Simulation summary

| compound | symmetry | system | method | remark | result |
|---|---|---|---|---|---|
| gallium(III) nitride | - | B–Sc complex (B_Ga–Sc_Ga), charge +1, Cs symmetry, local vibrational mode: the 2nd highest of 8 | DFT (r2SCAN) | - | harmonic vibrational frequency 939 cm⁻¹; harmonic LVM frequency for ¹⁰B instead of ¹¹B at the defect B site 970 cm⁻¹ |
| OH-terminated amorphous InGaZnO4 (6.9 OH nm⁻²) | - | band of the Ga-O stretch of OH bonded to Ga (one mode per cell) at the reacting site before the step O-AlCl2* + H2O → O-AlCl(OH)* + HCl (earlier: AlCl3 monomer binds at O-H and loses Cl as HCl), in-plane cell area of 1.2 nm² | r²SCAN+rVV10 | not checked against measurements; one small patch, and a learned potential made the glass | infrared band strength per cell for out-of-plane polarisation 8.0 km/mol |
| baddeleyite-type hafnium dioxide | - | Nb–Sr complex (Nb_Hf–Sr_Hf), charge 0, spin 1/2, about C1 symmetry, nucleus: Hf with 7 O at 2.03 to 2.28 Å, 3.89 Å from the atom with the most spin | DD-PBE0 on HSE06 geometries | this charge is never the stable one | atomic spin population (Voronoi partitioning) 0.006 electrons |
| indium(III) phosphide | - | In-site Ir (Ir_In), most stable configuration of each charge state | DFT (r2SCAN) | the spin is unsure | (0/−1) CTL above the VBM 0.85 eV; pressure coefficient of the (0/-1) transition level relative to the valence band maximum 6 meV/GPa; linear pressure coefficient of E_CBM − ε(0/-1) 79 meV/GPa |
| Si2H6* dissociation into SiH3SiH2* and H* on the Si-terminated (112) surface of tetragonal WSi2 with 8.0 preadsorbed Cl atoms per nm² | - | in-plane cell area 1.24 nm² | harmonic transition-state theory on RPBE//rev-vdW-DF2 | the surface itself rearranges; the layer rearranges into a lower form than its reference; the layer rearranges into a higher form than its reference, and a lower one may exist; the layer has a lower arrangement that the search missed; the saddle has no imaginary mode on a rigid slab; may include a further rebuilding of the surface | log10 k_b (s⁻¹ per site, unit coverages) at 300 °C 11.2 |
| hexagonal lanthanum(III) oxide | - | La-site vanadium, spin-polarized, total moment 3 μB at charge state -1 and 4 μB at charge state -2, not the lowest-energy structure but a metastable one at charge state -1 | DFT (r2SCAN) | it has rearranged away from the named sites | configuration coordinate displacement ΔQ for the -1/-2 transition 2.93 amu^½ Å; max. atomic displacement, -1/-2 0.29 angstrom |
| α-Ga2O3 (R-3c) with Si on 3.12% of the Ga sites (1.3×10²¹ cm⁻³) | - | periodic array of neutral dopants, at the undoped r2SCAN lattice, no spin-orbit coupling | DFT (r2SCAN) | the same calculation in HSE06 missed its lab check | m*_opt ∥ c (undoped host, rigid bands, same n) 0.454 m₀; rigid-band optical mass m*_opt perpendicular to c of the undoped crystal at matched electron density 0.431 m₀ |
| glassy La2Si2O7 | - | reaction La-O + H2 → La-H + H-O of one molecule with one La-O bond, lowest among the bonds of this kind examined | r²SCAN+rVV10 | barely checked against measurements; a learned potential made the glass; probably about 0.2 eV too low, to judge by coupled cluster on molecules; the search is unsure in glasses with a metal; the attacked bond doesn't fully break | E_TS (vs. free gas + empty glass) 0.34 eV |
| a-ZrO2 on a-SiO2 | - | O atom (bonded to 2 Si at 1.71 to 1.76 Å and 1 Zr at 2.17 Å; 1.5 Å from the defect's centre; 0.7 Å into the amorphous SiO2 from the interface) at an O vacancy (charge +2; 0.3 Å into the amorphous ZrO2 from the interface) in a stack | PBEsol ΔSCF on HSE06 geometries | atoms' shifts narrowly missed their lab check; one small model of the interface; includes a wider rearrangement of the stack; atoms move off their sites | O 1s core-level shift relative to the same atom in the defect-free structure 3.17 eV; initial-state term of ΔE_B(O 1s) relative to the same atom in the defect-free model 2.86 eV; contribution of final-state screening to the oxygen 1s XPS shift compared with the same atom without the defect 0.31 eV |
| amorphous InGaZnO_x (In/Ga/Zn molar ratio 2/3/1) | - | O atom (bonded to 1 Ga and 3 Zn; 3.09 Å from the defect) at an O vacancy (charge 0; the missing O was bonded to 1 In and 2 Ga; nearest metals In at 1.3 Å, Ga at 1.8 Å, Ga at 2.4 Å, In at 3.3 Å and Zn at 3.5 Å) | DFT (r2SCAN) | such values missed their lab check; a learned potential made the glass | oxygen-17 quadrupolar coupling C_Q 3.24 MHz; asymmetry η_Q of the quadrupole coupling tensor 0.42 |
| amorphous GeO2 | - | reaction Ge-O + CH3OH → Ge-OCH3 + H-O of one molecule with one Ge-O bond, at one 1.75 Å bond picked for a low transition state, with the attacked Ge bonded to 4 O, and the leaving O to 2 Ge at an angle of 113° to the bond | PBE0-D3(BJ) on r²SCAN+rVV10 geometries | a learned potential made the glass | computed zone-centre energy gap of the cell prior to the molecule's arrival 5.89 eV; computed Γ-point band gap of the supercell in the pre-reaction complex 5.69 eV |
| α-phase Ga2O3 (space group R-3c) with 3.12% of the Ga atoms replaced by Zr (1.3×10²¹ cm⁻³) | - | periodic charge-neutral doping, pristine r2SCAN lattice constants, SOC not included | TASK on r²SCAN geometries | not checked against measurements | doping-induced valence band edge shift (aligned at the host cores) -0.067 eV; spectral weight P_Km(k) of the valence band edge state 96 %; VBM weight on Zr 0.1 %; host-core-aligned shift of the conduction band minimum (CBM) with doping 0.042 eV; retained spectral weight at the conduction band minimum (CBM) 97 %; Zr-projected weight of the conduction-band edge 0.4 % |
| bimolecular gas-phase exchange NiCl2 + In(CH3)3 → Ni(CH3)Cl + In(CH3)2Cl | - | - | PW6B95-D3(BJ)//ωB97X-D3(BJ) | not checked against measurements | reaction enthalpy ΔH_r (298 K) -4.8 kJ/mol |
| cubic ScAl | Pm-3m, no. 221 | isolated 1.85 nm thick (111) slab, 19-atomic-layer slab with two Al-terminated surfaces | RPBE on rescaled r²SCAN geometries | not checked against measurements | per-atom excess energy E_exc vs. bulk (0 K, extra atoms vs. Al metal) 0.178 eV per atom; excess energy per unit nominal surface area at 0 K with metallic aluminum as the reference for surplus atoms 1.34 J/m² |
| initially bare diamond(100), with symmetric dimers (2×1), after adsorbing 15.8 HF per nm² | - | surface area of 1.01 nm² per cell | rev-vdW-DF2//r²SCAN+rVV10 | r2SCAN+rVV10 missed its lab check on level shifts; r2SCAN+rVV10's magnetism here may be an artefact | shift of the vacuum level from the unmodified surface, relative to the potential deep in the slab 0.03 eV |
| decomposition of surface-bound CH to atomic C and H on the aluminum-terminated (10-11) facet of Ni2Al3 | - | - | RPBE//rev-vdW-DF2 | not checked against measurements | reaction energy relative to isolated adsorbed species, without coadsorbate interactions 0.61 eV |